PtB [Cmcm, orthorhombic] by r2SCAN+rVV10 → density of states within about 0.2 eV of the Fermi level 0.335 states/eV per atom, mean Fermi velocity 5.892 10⁵ m/s
Tl2BiO5 [C2/c] by AM05 (remark: doubtful: it includes the strain energy of another functional's geometry) → energy of formation -0.70 eV/atom
K2Ti4O9 [C2/m] by r²SCAN → mean electron mass 2.53 m_e
PtNi3S6 [R3, rhombohedral] by rVV10 → energy of formation -0.39 eV/atom
La3RhS2 [I4/mmm, tetragonal] by PBEsol (remark: without LO-TO splitting) → top optical phonon 244 cm-1
V2Co3Ni [C2, monoclinic] by r²SCAN (remark: doubtful) → net moment 0.52 μB/atom
Ta2WB6 [R-3m, rhombohedral], +2% [11-20] uniaxial strain, lateral dimensions fixed by vdW-DF-C09 → density of states within about 0.2 eV of the Fermi level 0.376 states/eV per atom
BaNdV2O5 [P4/mmm, tetragonal] by r²SCAN (remark: doubtful: the run may have ended in a false, metastable or unconverged electronic or spin state) → energy of formation -2.94 eV/atom